Formula & Symmetry & Case & Functional & Result & experimental value \\
\hline
Cd3Te2Se & Cc & - & HSE06 & formation energy -0.64 eV/atom & - \\
Ti2Mn4Al3 & I4/mmm & double counting: fixed, bands: pbesol, kelvin: 600 & PBEsol+DMFT at 600 K with a fixed double counting, paramagnetic & paramagnet's gap by DMFT 0.0 eV; paramagnet's largest lasting local moment along one axis by DMFT 2.00 μB; largest instantaneous local moment along one axis by DMFT 2.69 μB & - \\
Cd2ZnS3 & Imm2 & - & HSE06 & calculated band gap 2.37 eV & - \\
Mg2AlCr3S8 & R-3m & - & G₀W₀@HSE06 & least direct gap within one spin by G0W0 from HSE06 3.76 eV; splitting of the conduction edge between the spins by G0W0 from HSE06 0.00 eV; band gap by G0W0 from HSE06 3.54 eV; splitting of the valence edge between the spins by G0W0 from HSE06 0.00 eV & - \\
Ba2RhO4 & I4/mmm & - & r2SCAN & formation energy -2.15 eV/atom & - \\
high-temperature monoclinic BiPO4 & - & - & r2SCAN & formation energy -2.09 eV/atom & BiPO4 (monoclinic, P21/c): formation enthalpy -1173 kJ/mol \\
Ba5Sb3H & I4/mcm & - & derived from diffusion Monte Carlo on cohesion (with LDA's fixed nodes) and from the RPA on formation and cohesion (on r2SCAN's orbitals) & shortfall of the RPA's cohesive energy -0.01 eV per atom & - \\
NaCl-type MgTe & - & - & r2SCAN+rVV10 & bulk modulus 52 GPa & - \\
AgPbF6 & P-1 & - & r2SCAN & density 5.81 g/cm³; energy above competing phases 2 meV/atom; cohesive energy 3.15 eV/atom & - \\
BaGa2GeS6 & P1 & - & G₀W₀@r2SCAN, before the exciton & calculated band gap by G0W0, before the exciton 4.42 eV & - \\
In2Te2S & Imm2 & - & AFQMC on the volume (with the RPA's size correction and r2SCAN+rVV10's curve) & bulk modulus by AFQMC 24.2 GPa; volume by AFQMC 32.35 Å³ per atom & - \\
Ba2SnS4 & P21/c & (10-1) surface & r2SCAN & surface energy 0.35 J/m2 & - \\
Sb2S & P-3m1 & - & HSE06 & calculated band gap 0.00 eV & - \\
MnCuAl2 & I4/mmm & (112) surface & r2SCAN & work function 4.41 eV & - \\
Cd3Te2S & P3m1 & - & a photovoltaic cell's simulation (drift-diffusion, with HSE06's gap and AMSET on r2SCAN's bands) & cell efficiency under the lamp 0.1 %; fill factor under the lamp 27 %; short-circuit current per watt under the lamp 263 mA/W; open-circuit voltage under the lamp 0.01 V & - \\
LiBaP & P6_3/mmc & - & r2SCAN & magnetic moment 0.00 μB/atom & - \\